monoclinic HfO2 [P21/c, monoclinic], Fe_i, charge +1, spin 3/2, about Ci symmetry, nucleus: Hf with 7 O at 2.03 to 2.26 Å, 4.68 Å from the atom with the most spin, mean of 2 alike by PBEsol on HSE06 geometries -> net unpaired spin inside the atomic Voronoi polyhedron 0.003 electrons
α-quartz SiO2 [P3221], F on O's site next to interstitial F, charge -1, spin 1/2, about C1 symmetry, nucleus: Si with 3 O at 1.63 to 1.65 Å, with the most spin by DFT-HSE06 (remark: this charge is never the stable one) -> net unpaired spin inside the atomic Voronoi polyhedron 0.568 electrons, s contribution to the site's PAW-sphere spin magnetisation 0.134 electrons, Np↑ − Np↓ in the atom's PAW sphere 0.152 electrons, atomic d spin population ρd (PAW sphere) 0.017 electrons
Si, Zn_Si–As_Si pair, charge 0, spin 1/2, about Cs symmetry, nucleus: Si with 4 Si at 2.36 to 2.37 Å, 2.36 Å from the atom with the most spin, mean of 2 alike by r2SCAN on HSE06 geometries -> net unpaired spin inside the atomic Voronoi polyhedron 0.035 electrons
β-Si3N4, V_N–P_Si pair, charge +1, spin 1/2, on the N site with 3 Si at a mean 1.74 Å, about C1 symmetry, nucleus: Si with 4 N at 1.73 Å, 5.89 Å from the atom with the most spin by DFT-HSE06 (remark: this charge is never the stable one) -> net unpaired spin inside the atomic Voronoi polyhedron 0.008 electrons, s contribution to the site's PAW-sphere spin magnetisation 0.002 electrons, Np↑ − Np↓ in the atom's PAW sphere 0.004 electrons, atomic d spin population ρd (PAW sphere) 0.001 electrons